Computed values

CaYBiSe4 (P2/m, no. 10) by r2SCAN+rVV10 -> field gradient Vzz (Bi) 14.2 ×10²¹ V/m², field gradient's asymmetry (Bi) 0.09, quadrupole coupling size (Bi) 145 MHz, highest NQR line (Bi) 24.1 MHz
V4AlSnC2 (P-6m2) by r2SCAN -> field gradient Vzz (C) 0.09 ×10²¹ V/m², field gradient's asymmetry (C) 0.00